With r2SCAN, we obtain for Ga on the Hg site (GaHg) in orthorhombic Cd2 Hg2 S5 Zn1 (space group F222) (1 of 6 replaced) a substitution energy E_sub of -0.43 eV.
With HSE06, we obtain for the rhombohedral C2 Nb2 Ta1(11-20) surface (space group R-3m) (d_slab = 6.3 Å) a calculated E_g of 0.00 eV.
With r2SCAN+rVV10, we obtain for B substituting for C in K2NaAg3C6N6 (space group P-31m) (1 in 12) (remark: doubtful: it relaxed to a cell whose proportions differ from the given one's by over 8%) a calculated largest spacing between adjacent energy levels near the Fermi level of 1.965 eV and a calculated ε(lowest unoccupied) − ε(highest occupied) of 0.155 eV.
Calculations on Zn on the Au site (Zn_Au) in A15 V3Au (1 of 8 replaced) with PBEsol yield a substitution energy E_sub of 0.11 eV.
With HSE06, we obtain for a neutral vacancy on the La sublattice (VLa) in rhombohedral Co1 Cr1 La2 O6 (space group R-3) (40-atom supercell) a calculated largest spacing between adjacent energy levels near the Fermi level of 1.004 eV, a calculated ε(lowest unoccupied) − ε(highest occupied) of 1.004 eV, a net spin magnetic moment per cell of 9 μB and a maximum local spin moment of 2.445 μB.
Calculations on P on the O site (PO) (3-fold site) in rhombohedral La2 O6 Pb1 Sn1 (space group R3) (1 of 24 replaced) with PBEsol yield a net spin magnetic moment per cell of 1 μB and a maximum local spin moment of 0.283 μB.
With r2SCAN+rVV10, we obtain for a neutral Y vacancy (next to 12 Fe, 3 Nb and 1 Y) in Y3NbFe8 (space group Cm) (36-atom cell, from the pure elements) (remark: doubtful: it includes the strain energy of another functional's geometry) an E_f of 3.47 eV.
Calculations on the (11-20) surface of La2PAs (space group R-3m) (6.4 Å film) with PBEsol yield a work function Φ of 3.35 eV.
Calculations on the (110) surface of PdAgZn2 (space group Fm-3m) (4.3 Å film) with r2SCAN yield a work function Φ of 4.22 eV.
Calculations on monoclinic F6 Fe1 Mn1 Sn1 (space group C2) with PBEsol yield an atomic volume of 14.6 Å³/atom.
With HSE06, we obtain for Ta on the U site (TaU) in rhombohedral Ag1 Ba3 S6 U1 (space group R-3c) (1 of 4 replaced) a net spin magnetic moment per cell of 3 μB and a maximum local spin moment of 1.113 μB.
Calculations on monoclinic Cu11 Ga3 (space group Pm) with OFR2 yield a density of electronic states g(E) within roughly 0.4 eV on either side of the Fermi level of 0.299 states/eV per atom.
Calculations on Pd on the Ni site (PdNi) in hexagonal Al1 Au1 Ni1 Zr1 (space group P-6m2) (1 of 8 replaced) with r2SCAN yield a density of electronic states g(E) within roughly 0.4 eV on either side of the Fermi level of 0.429 states/eV per atom.
Calculations on monoclinic Al5 Ga3 P2 Sb6 (space group Pm) with HSE06 (remark: doubtful: it includes the strain energy of another functional's geometry) yield a formation enthalpy of -0.29 eV/atom.
With PBEsol, we obtain for Na on the Ca site (NaCa) in hexagonal Ca1 Pd4 Sn2 Sr1 (space group P-6m2) (1 of 4 replaced) a substitution energy E_sub of 1.60 eV.
With r2SCAN+rVV10, we obtain for a neutral Co antisite on the S site (CoS) in rhombohedral Co1 S6 Ti3 (space group R-3) (30-atom supercell) a spin polarisation of the electronic states near the Fermi level of -24.49 %, a net spin magnetic moment per cell of 5.853 μB and a maximum local spin moment of 2.060 μB.